First-principles data

compound; case; functional; remark; result
gas-phase reaction PMe3 + H2O → PMe2(OH) + CH4; -; transition-state theory on CCSD(T)//PBE0-D3(BJ); "not checked against measurements; the barrier from the reactants' complex may be much higher"; "log10 of the rate per molecule in s⁻¹ at a co-reactant partial pressure of 100 Pa and 200 °C -30.6; log10 of the rate per molecule in s⁻¹ at a co-reactant partial pressure of 100 Pa and 300 °C -24.7; log10 of the rate per molecule in s⁻¹ at a co-reactant partial pressure of 100 Pa and 400 °C -20.5"
gas-phase reaction Ir(iPr-amd)(cod) + NH3 → Ir(NH2)(cod) + HiPr-amd; cod: 1,5-cyclooctadiene, iPr-amd: N,N'-diisopropylacetamidinato; transition-state theory on r2SCAN-D4//PBE0-D3(BJ); "not checked against measurements; the saddle lies below the separated products; a species has a lower, rearranged form; the barrier from the reactants' complex may be much higher"; "log10 of the rate per molecule in s⁻¹ at a co-reactant partial pressure of 100 Pa and 200 °C -6.1; log10 of the rate per molecule in s⁻¹ at a co-reactant partial pressure of 100 Pa and 300 °C -3.2; log10 of the rate per molecule in s⁻¹ at a co-reactant partial pressure of 100 Pa and 400 °C -1.2"
gas-phase reaction V(NEtMe)4 + H2O → V(NEtMe)3(OH) + HNEtMe; -; transition-state theory on r2SCAN-D4//PBE0-D3(BJ); "not checked against measurements; the barrier from the reactants' complex may be much higher"; "log10 of the rate per molecule in s⁻¹ at a co-reactant partial pressure of 100 Pa and 200 °C 0.3; log10 of the rate per molecule in s⁻¹ at a co-reactant partial pressure of 100 Pa and 300 °C 0.4; log10 of the rate per molecule in s⁻¹ at a co-reactant partial pressure of 100 Pa and 400 °C 0.6"
gas-phase reaction ZnF2 + NH3 → ZnF(NH2) + HF; -; transition-state theory on ωB97M(2)//PBE0-D3(BJ); "not checked against measurements; the saddle lies below the separated products; the reactants first form a complex; the barrier from the reactants' complex may be much higher"; "log10 of the rate per molecule in s⁻¹ at a co-reactant partial pressure of 100 Pa and 200 °C 3.6; log10 of the rate per molecule in s⁻¹ at a co-reactant partial pressure of 100 Pa and 300 °C 4.1; log10 of the rate per molecule in s⁻¹ at a co-reactant partial pressure of 100 Pa and 400 °C 4.0"
gas-phase reaction BiF3 + H2O → BiF2(OH) + HF; -; transition-state theory on PBE0-D3(BJ); "not checked against measurements; the saddle lies below the separated products; the barrier from the reactants' complex may be much higher"; "log10 of the rate per molecule in s⁻¹ at a co-reactant partial pressure of 100 Pa and 200 °C 2.4; log10 of the rate per molecule in s⁻¹ at a co-reactant partial pressure of 100 Pa and 300 °C 2.4; log10 of the rate per molecule in s⁻¹ at a co-reactant partial pressure of 100 Pa and 400 °C 2.5"
gas-phase reaction AlCl3 + HF → AlFCl2 + HCl; -; transition-state theory on PBE0-D3(BJ); "not checked against measurements; the saddle lies below the separated products; the reactants first form a complex; the barrier from the reactants' complex may be much higher; at the collision or kT/h limit"; "log10 of the rate per molecule in s⁻¹ at a co-reactant partial pressure of 100 Pa and 200 °C 7.0; log10 of the rate per molecule in s⁻¹ at a co-reactant partial pressure of 100 Pa and 300 °C 6.9"
gas-phase reaction SiH2I2 + NH3 → SiH2I(NH2) + HI; -; transition-state theory on r2SCAN-D4//PBE0-D3(BJ); "not checked against measurements; the saddle lies below the separated products; the barrier from the reactants' complex may be much higher"; "log10 of the rate per molecule in s⁻¹ at a co-reactant partial pressure of 100 Pa and 200 °C 2.3; log10 of the rate per molecule in s⁻¹ at a co-reactant partial pressure of 100 Pa and 300 °C 2.4; log10 of the rate per molecule in s⁻¹ at a co-reactant partial pressure of 100 Pa and 400 °C 2.4"
the gas-phase reaction ZrCp(NMe2)3 + NH3 → ZrCp(NH2)(NMe2)2 + HNMe2; -; transition-state theory on ωB97M-V//PBE0-D3(BJ); "not checked against measurements; the barrier from the reactants' complex may be much higher"; "log10 of the rate per molecule in s⁻¹ at a co-reactant partial pressure of 100 Pa and 200 °C -1.6; log10 of the rate per molecule in s⁻¹ at a co-reactant partial pressure of 100 Pa and 300 °C -1.0; log10 of the rate per molecule in s⁻¹ at a co-reactant partial pressure of 100 Pa and 400 °C -0.5"
gas-phase reaction ZrCp2Me2 + HF → ZrCpMe2F + CpH; -; transition-state theory on ωB97M-V//PBE0-D3(BJ); "not checked against measurements; the barrier from the reactants' complex may be much higher"; "log10 of the rate per molecule in s⁻¹ at a co-reactant partial pressure of 100 Pa and 200 °C -4.3; log10 of the rate per molecule in s⁻¹ at a co-reactant partial pressure of 100 Pa and 300 °C -3.0; log10 of the rate per molecule in s⁻¹ at a co-reactant partial pressure of 100 Pa and 400 °C -2.1"
gas-phase reaction Se(NEt2)2 + H2O → Se(NEt2)(OH) + HNEt2; -; transition-state theory on PBE0-D3(BJ); "not checked against measurements; the barrier from the reactants' complex may be much higher"; "log10 of the rate per molecule in s⁻¹ at a co-reactant partial pressure of 100 Pa and 200 °C -10.3; log10 of the rate per molecule in s⁻¹ at a co-reactant partial pressure of 100 Pa and 300 °C -8.2; log10 of the rate per molecule in s⁻¹ at a co-reactant partial pressure of 100 Pa and 400 °C -6.6"
the gas-phase reaction Co(dmap)3 + H2O → Co(OH)(dmap)2 + Hdmap; dmap: 1-dimethylamino-2-propoxo; transition-state theory on ωB97M-V//PBE0-D3(BJ); "not checked against measurements; a ground state's spin is unsure; the barrier from the reactants' complex may be much higher"; "log10 of the rate per molecule in s⁻¹ at a co-reactant partial pressure of 100 Pa and 200 °C -0.3; log10 of the rate per molecule in s⁻¹ at a co-reactant partial pressure of 100 Pa and 300 °C 0.1; log10 of the rate per molecule in s⁻¹ at a co-reactant partial pressure of 100 Pa and 400 °C 0.4"
gas-phase reaction Rh(allyl)(C2H4)2 + NH3 → Rh(NH2)(C2H4)2 + propene; -; transition-state theory on PBE0-D3(BJ); "not checked against measurements; the saddle lies below the separated products; the barrier from the reactants' complex may be much higher"; "log10 of the rate per molecule in s⁻¹ at a co-reactant partial pressure of 100 Pa and 200 °C -6.6; log10 of the rate per molecule in s⁻¹ at a co-reactant partial pressure of 100 Pa and 300 °C -5.1; log10 of the rate per molecule in s⁻¹ at a co-reactant partial pressure of 100 Pa and 400 °C -4.0"
gas-phase reaction MgH2 + NH3 → MgH(NH2) + H2; -; transition-state theory on CCSD(T)//PBE0-D3(BJ); "not checked against measurements; the barrier from the reactants' complex may be much higher"; "log10 of the rate per molecule in s⁻¹ at a co-reactant partial pressure of 100 Pa and 200 °C 2.6; log10 of the rate per molecule in s⁻¹ at a co-reactant partial pressure of 100 Pa and 300 °C 2.9; log10 of the rate per molecule in s⁻¹ at a co-reactant partial pressure of 100 Pa and 400 °C 3.1"
gas-phase reaction Ta(NtBu)(NMe2)3 + HF → Ta(NtBu)F(NMe2)2 + HNMe2; -; transition-state theory on ωB97M(2)//PBE0-D3(BJ); "not checked against measurements; the reactants first form a complex; the barrier from the reactants' complex may be much higher"; "log10 of the rate per molecule in s⁻¹ at a co-reactant partial pressure of 100 Pa and 200 °C 5.9; log10 of the rate per molecule in s⁻¹ at a co-reactant partial pressure of 100 Pa and 300 °C 5.4; log10 of the rate per molecule in s⁻¹ at a co-reactant partial pressure of 100 Pa and 400 °C 5.0"
gas-phase reaction Sn(OMe)4 + HF → SnF(OMe)3 + MeOH; -; transition-state theory on r2SCAN-D4//PBE0-D3(BJ); "not checked against measurements; the saddle lies below the separated products; the reactants first form a complex; the barrier from the reactants' complex may be much higher"; log10 of the rate per molecule in s⁻¹ at a co-reactant partial pressure of 100 Pa and 400 °C 6.5
gas-phase reaction Sn(hfac)2 + H2O → Sn(OH)(hfac) + Hhfac; hfac: hexafluoroacetylacetonato; transition-state theory on ωB97M(2)//PBE0-D3(BJ); "not checked against measurements; the saddle lies below the separated products; the barrier from the reactants' complex may be much higher"; "log10 of the rate per molecule in s⁻¹ at a co-reactant partial pressure of 100 Pa and 200 °C -2.7; log10 of the rate per molecule in s⁻¹ at a co-reactant partial pressure of 100 Pa and 300 °C -1.9; log10 of the rate per molecule in s⁻¹ at a co-reactant partial pressure of 100 Pa and 400 °C -1.3"
gas-phase reaction SiMe2(OMe)2 + NH3 → SiMe2(NH2)(OMe) + MeOH; -; transition-state theory on ωB97M(2)//PBE0-D3(BJ); "not checked against measurements; the barrier from the reactants' complex may be much higher"; "log10 of the rate per molecule in s⁻¹ at a co-reactant partial pressure of 100 Pa and 200 °C -12.9; log10 of the rate per molecule in s⁻¹ at a co-reactant partial pressure of 100 Pa and 300 °C -10.3; log10 of the rate per molecule in s⁻¹ at a co-reactant partial pressure of 100 Pa and 400 °C -8.4"
gas-phase reaction Si(OEt)4 + HF → SiF(OEt)3 + EtOH; -; transition-state theory on PBE0-D3(BJ); "not checked against measurements; the barrier from the reactants' complex may be much higher"; "log10 of the rate per molecule in s⁻¹ at a co-reactant partial pressure of 100 Pa and 200 °C -3.2; log10 of the rate per molecule in s⁻¹ at a co-reactant partial pressure of 100 Pa and 300 °C -2.2; log10 of the rate per molecule in s⁻¹ at a co-reactant partial pressure of 100 Pa and 400 °C -1.5"
gas-phase reaction Sn(OiPr)4 + H2O → Sn(OH)(OiPr)3 + iPrOH; -; transition-state theory on r2SCAN-D4//PBE0-D3(BJ); "not checked against measurements; the saddle lies below the separated products; the reactants first form a complex; the barrier from the reactants' complex may be much higher"; "log10 of the rate per molecule in s⁻¹ at a co-reactant partial pressure of 100 Pa and 200 °C 4.9; log10 of the rate per molecule in s⁻¹ at a co-reactant partial pressure of 100 Pa and 300 °C 4.5; log10 of the rate per molecule in s⁻¹ at a co-reactant partial pressure of 100 Pa and 400 °C 4.3"
gas-phase reaction Te(NMe2)2 + H2O → Te(NMe2)(OH) + HNMe2; -; transition-state theory on PBE0-D3(BJ); "not checked against measurements; the barrier from the reactants' complex may be much higher"; "log10 of the rate per molecule in s⁻¹ at a co-reactant partial pressure of 100 Pa and 200 °C -0.7; log10 of the rate per molecule in s⁻¹ at a co-reactant partial pressure of 100 Pa and 300 °C -0.1; log10 of the rate per molecule in s⁻¹ at a co-reactant partial pressure of 100 Pa and 400 °C 0.3"
gas-phase reaction Ga(NMe2)3 + HF → GaF(NMe2)2 + HNMe2; -; transition-state theory on CCSD(T)//PBE0-D3(BJ); "not checked against measurements; the reactants first form a complex; the barrier from the reactants' complex may be much higher"; "log10 of the rate per molecule in s⁻¹ at a co-reactant partial pressure of 100 Pa and 300 °C 6.3; log10 of the rate per molecule in s⁻¹ at a co-reactant partial pressure of 100 Pa and 400 °C 5.8"
gas-phase reaction MoO2Br2 + NH3 → MoO2Br(NH2) + HBr; -; transition-state theory on CCSD(T)//PBE0-D3(BJ); "not checked against measurements; the barrier from the reactants' complex may be much higher"; "log10 of the rate per molecule in s⁻¹ at a co-reactant partial pressure of 100 Pa and 200 °C -6.0; log10 of the rate per molecule in s⁻¹ at a co-reactant partial pressure of 100 Pa and 300 °C -4.4; log10 of the rate per molecule in s⁻¹ at a co-reactant partial pressure of 100 Pa and 400 °C -3.3"
the gas-phase reaction AuMe3(PMe3) + H2O → AuMe2(OH)(PMe3) + CH4; -; transition-state theory on CCSD(T)//PBE0-D3(BJ); "not checked against measurements; the barrier from the reactants' complex may be much higher"; "log10 of the rate per molecule in s⁻¹ at a co-reactant partial pressure of 100 Pa and 200 °C -12.9; log10 of the rate per molecule in s⁻¹ at a co-reactant partial pressure of 100 Pa and 300 °C -10.2; log10 of the rate per molecule in s⁻¹ at a co-reactant partial pressure of 100 Pa and 400 °C -8.2"
gas-phase reaction SiMe(NMe2)3 + NH3 → Si(NH2)(NMe2)3 + CH4; -; transition-state theory on CCSD(T)//PBE0-D3(BJ); "not checked against measurements; the barrier from the reactants' complex may be much higher"; "log10 of the rate per molecule in s⁻¹ at a co-reactant partial pressure of 100 Pa and 200 °C -24.1; log10 of the rate per molecule in s⁻¹ at a co-reactant partial pressure of 100 Pa and 300 °C -19.6; log10 of the rate per molecule in s⁻¹ at a co-reactant partial pressure of 100 Pa and 400 °C -16.3"